DFT results

Within r²SCAN-L, La4AgAl (space group P4/mmm) (remark: doubtful: it includes the strain energy of another functional's geometry) is found to have an enthalpy of formation of -0.2 eV atom⁻¹.
Within HSE06, Nb2Cu3Al (space group P63/mmc) (remark: doubtful: it includes the strain energy of another functional's geometry) is found to have an enthalpy of formation of -0.1 eV atom⁻¹.